| Compound | Space group | Method | Magnetic moment per atom [μ_B/atom] |
|---|---|---|---|
| Pt₅GaP | P4/mmm | r2SCAN | 0.00 |